stepped silicon (001)-(2×1) surface, rebonded SB edge structure, all other surface sites capped by H, reaction C2H2(g) → C2H2* (addition to dangling bonds; one C atom bonds to each site) at the two atoms of the upper terrace's last dimer (bare Si and bare Si), 4.73 nm² cell by r²SCAN+rVV10 => length of the new C-Si bond in the product (shorter of two) 1.90 Å, length of the new C-Si bond in the product (longer of two) 1.90 Å
otherwise H-covered 4H-SiC(000-1) with bilayer steps, reaction C2H4(g) → C2H4* (addition to dangling bonds; one C atom bonds to each site) at two neighbouring atoms of a step's edge (bare Si and bare Si), 2.62 nm² cell by r²SCAN+rVV10 => length of the new C-Si bond in the product (shorter of two) 1.93 Å, length of the new C-Si bond in the product (longer of two) 1.93 Å